DFT results

[r2SCAN] Ba-Zn-Ga compound BaZn2Ga6 [P4/mmm]: ε2 at 3 eV excluding the intraband (Drude) term = 15, ε2 at 5 eV excluding the intraband (Drude) term = 3.6